CH2CHCH(CH2)O(ads) → CH2CH(O)CHCH(ads) + H(ads) on the Mo(110) surface by harmonic transition-state theory on r2SCAN+rVV10//rev-vdW-DF2 (remark: the same calculation in rev-vdW-DF2 missed its lab check on barriers) → log₁₀ of the forward rate constant kf (s⁻¹) at 200 °C 9.8, log₁₀ of the forward rate constant kf (s⁻¹) at 300 °C 10.4, log₁₀ of the forward rate constant kf (s⁻¹) at 400 °C 10.8, log10 of the reverse reaction rate per site in s⁻¹ at unit coverages and 300 °C 3.4
the reaction N2O* → N2* + O* on Ru(0001) by harmonic transition-state theory on r2SCAN+rVV10//rev-vdW-DF2 (remark: the same calculation in rev-vdW-DF2 missed its lab check on barriers) → log₁₀ of the forward rate constant kf (s⁻¹) at 200 °C 12.3, log₁₀ of the forward rate constant kf (s⁻¹) at 300 °C 12.3, log₁₀ of the forward rate constant kf (s⁻¹) at 400 °C 12.4, log10 of the reverse reaction rate per site in s⁻¹ at unit coverages and 300 °C -14.6, log10 of the probability of reaction per surface impingement from the gas at 300 °C 0.0